PBEsol gives rhombohedral Ba1 La2 N2 O2 Sr1 (space group R3m, rhombohedral) (R3m order with 20% unlike pairs) a calculated energy band gap of 1.0 eV.